Sn2RuNiLa (I-4m2) / r2SCAN / lowest zone-centre optic mode frequency (negative when imaginary) 80.68 1/cm / ρph(300 K) in the ab plane 52.11 uOhm cm / phonon-limited electrical resistivity ρc at 300 K 29.99 uOhm cm / electron-phonon mass enhancement parameter λ 0.433 / electron mean free path (EMFP) at 300 K 4.333 nm
Pb2GeSi7 (Imm2) / r2SCAN (remark: without LO-TO splitting) / maximum zone-center phonon frequency (no LO-TO splitting) 463 1/cm
Al4GaAs4P (I-4m2) / PET-OMat-S (machine-learned potential) / bulk modulus K 68 GPa
Cu2AgAsS4 (I-42m) / PBEsol / elastic stiffness c44 33.10 GPa / polycrystalline Poisson's ratio ν (Hill average) 0.353 / aggregate compressional wave velocity VP 4.865 km/s / vt (polycrystal) 2.317 km/s / Debye temperature from elastic constants 291.0 K
CaRbCsI4 (I4mm) / r2SCAN / calculated Eg 4.14 eV
Pb2Ag2LaSr (P-3m1) / LDA / D(E) averaged from about 0.2 eV below to about 0.2 eV above EF 0.501 states/eV per atom
Zr2La2O5Se2 (I4/mmm), at 6 GPa / HSE06 (remark: without LO-TO splitting) / maximum zone-center phonon frequency (no LO-TO splitting) 879 1/cm
HfCu2MgTe4 (I-42m), -2% biaxial strain in the (001) plane / LC-ωPBE / calculated min. direct gap 6.218 eV
Au3AgY2Mg2 (I4mm) / TM / atomic volume 20.1 A^3/atom
ZnW2Ti3 (Cmmm) / r2SCAN / electron-phonon mass enhancement parameter λ 0.695 / electron mean free path (EMFP) at 300 K 3.237 nm
BeMgSi2P4 (I-4) / r2SCAN / bulk modulus K 89 GPa
InAu6Mg (P-6m2) / PBEsol / bulk modulus K 140 GPa